Calculated properties

- Ta9Ir [C2/m], -1% [010] uniaxial strain: SevenNet-l3i5 (machine-learned potential) ΔE vs. the undeformed cell 0.578 meV per atom, applied uniaxial stress (σ > 0 for tension) -1.013 GPa
- Ag2Ga2STe3 [Pm], P1 ordering, 50% unlike pairs: r2SCAN crystal density 5.573 g/cm³, average nearest-neighbor distance 2.511 Å, cell parameter a 7.477 Å, lattice parameter b 8.665 Å, c lattice constant 7.510 Å, lattice angle β of the conventional cell 109.4 °